Task: estimate the r²SCAN+rVV10, averaged at 300 K result for AuAgI2 [I-42d, #122].
Answer: average effective mass of holes 0.72 mₑ

Q: What does r²SCAN, averaged at 300 K give for BaMg4SiSb2 [R-3m]?
A: The average effective mass of holes is 0.44 mₑ.

Task: estimate the r²SCAN, averaged at 300 K result for Li2NbS3 [P-1].
Answer: average effective mass of holes 2.25 mₑ

Task: estimate the a calculation of effective masses (r²SCAN on HSE06's structure, without spin-orbit coupling) result for SrCdGeO4 [I-4].
Answer: average effective mass of holes 2.07 mₑ, conduction-band density of states effective mass 0.38 mₑ, minimum directional electron effective mass 0.37 mₑ, heaviest principal electron mass 0.41 mₑ, CB to CB+1 separation ΔE at the CBM k-point 2.93 eV and valence-band DOS effective mass 2.00 mₑ

Task: estimate the r²SCAN, averaged at 300 K result for Ba2ZrPoO6 [R-3].
Answer: average effective mass of holes 0.49 mₑ

Q: What does r²SCAN, averaged at 300 K give for BaGeN2 [I-42d, #122]?
A: The average effective mass of holes is 1.33 mₑ.

Q: What does r²SCAN+D4, averaged at 300 K give for AgH3F4 [R-3, #148]?
A: The average effective mass of holes is 16.23 mₑ.

Task: estimate the r²SCAN, without spin-orbit coupling, averaged at 300 K result for InI [Cmcm, #63].
Answer: average effective mass of holes 0.29 mₑ

Task: estimate the a calculation of effective masses (r²SCAN on HSE06+D3's structure, without spin-orbit coupling) result for SiAsH [P3m1, #156].
Answer: average effective mass of holes 0.64 mₑ, conduction-band density of states effective mass 1.26 mₑ, minimum directional electron effective mass 0.22 mₑ, heaviest principal electron mass 0.70 mₑ, CB to CB+1 separation ΔE at the CBM k-point 1.92 eV and valence-band DOS effective mass 0.90 mₑ

Q: What does r²SCAN+rVV10, averaged at 300 K give for Mn2CaAsP [P21/m, #11]?
A: The average effective mass of holes is 0.48 mₑ.

Q: What does r²SCAN, averaged at 300 K give for InSnSeCl [Pmn21]?
A: The average effective mass of holes is 0.20 mₑ.

Task: estimate the a calculation of effective masses (r²SCAN on HSE06+D3's structure, without spin-orbit coupling) result for Zr2In7Se6Cl9 [P-6, #174].
Answer: average effective mass of holes 7.51 mₑ, conduction-band density of states effective mass 0.82 mₑ, minimum directional electron effective mass 1.00 mₑ, heaviest principal electron mass 2.07 mₑ, CB to CB+1 separation ΔE at the CBM k-point 0.30 eV and valence-band DOS effective mass 9.55 mₑ